FeCoSi (No. 194)
functional: TM
remark: doubtful: it includes the strain energy of another functional's geometry
heat of formation: -0.44 eV/atom

SrPb4Te2Se3 (No. 8)
functional: PET-OMat-S (machine-learned potential)
lowest zone-center optical phonon frequency (negative if imaginary): -34.72 cm^-1

C4H10Cl2N10Zn (No. 15), at 12 GPa
functional: rVV10
remark: doubtful
me*: 4.26 mₑ

CrMn2Co (No. 225), under biaxial strain of +2.4% in the (110) plane
functional: MEAM (force field)
cell volume per atom: 12.1 Å3/atom